Simulation summary

zinc blende AlP (space group F$\bar{4}$3m, cubic), W replacing Al by r²SCAN -> distance from the W atom to its nearest neighbour, P (charge +2) 2.35 Å, displacement of the W atom from the lattice site (charge +2) 0.04 Å, distance from the W atom to its nearest neighbour, P (charge +1) 2.38 Å, displacement of the W atom from the lattice site (charge +1) 0.04 Å